Calculated properties

Calculations on Bi4InTe7 in P-3m1 with r2SCAN+rVV10 yield a Te 5s electron count per atom (filled states) of 1.8, a band center ε_5s − EF of occupied Te states of -11.16 eV, a Te 5p electron count per atom (filled states) of 4.3 and a band center ε_5p − EF of occupied Te states of -2.69 eV.

Calculations on SrMgAg2 in P63/mmc with r²SCAN yield an Ag 4d electron count per atom (filled states) of 9.9 and a band center ε_4d − EF of occupied Ag states of -5.16 eV.

With r2SCAN+rVV10, we obtain for CsNaHgSe2 in Cmme a Cs 5p electron count per atom (filled states) of 6.0, a centre of gravity of the occupied Cs 5p states with respect to the top of the valence band of -7.85 eV, a Hg 5d electron count per atom (filled states) of 9.9, a centre of gravity of the occupied Hg 5d states with respect to the top of the valence band of -6.55 eV, a Se 4p electron count per atom (filled states) of 5.1 and a centre of gravity of the occupied Se 4p states with respect to the top of the valence band of -1.03 eV.

With r²SCAN, we obtain for B20 PtAl in P213 a Pt 5d electron count per atom (filled states) of 9.1, a band center ε_5d − EF of occupied Pt states of -3.98 eV, an Al 3p electron count per atom (filled states) of 2.2 and a band center ε_3p − EF of occupied Al states of -4.60 eV.

Calculations on C12H9ClN2O in P-1 with r2SCAN+rVV10 yield a N 2p electron count per atom (filled states) of 3.6, a centre of gravity of the occupied N 2p states with respect to the top of the valence band of -4.99 eV, a Cl 3p electron count per atom (filled states) of 5.1 and a centre of gravity of the occupied Cl 3p states with respect to the top of the valence band of -3.43 eV.

Calculations on C20S2F14 in C2/m with r2SCAN+rVV10 yield a C 2p electron count per atom (filled states) of 2.3, a centre of gravity of the occupied C 2p states with respect to the top of the valence band of -6.18 eV, a S 3p electron count per atom (filled states) of 3.8, a centre of gravity of the occupied S 3p states with respect to the top of the valence band of -3.98 eV, a F 2p electron count per atom (filled states) of 5.2 and a centre of gravity of the occupied F 2p states with respect to the top of the valence band of -6.28 eV.

With r²SCAN, we obtain for Cu2MnInS4 in I-42m a Cu 3d electron count per atom (filled states) of 9.6, a band center ε_3d − EF of occupied Cu states of -2.05 eV, a Mn 3d electron count per atom (filled states) of 5.3, a band center ε_3d − EF of occupied Mn states of -2.96 eV, an In 5s electron count per atom (filled states) of 1.0 and a band center ε_5s − EF of occupied In states of -7.09 eV.

Calculations on TlBiHg2Br4 in Cm with r2SCAN+rVV10 yield a Tl 6s electron count per atom (filled states) of 2.0, a centre of gravity of the occupied Tl 6s states with respect to the top of the valence band of -4.64 eV, a Tl 6p electron count per atom (filled states) of 0.9, a Bi 6s electron count per atom (filled states) of 2.0, a centre of gravity of the occupied Bi 6s states with respect to the top of the valence band of -11.00 eV and a Bi 6p electron count per atom (filled states) of 2.2.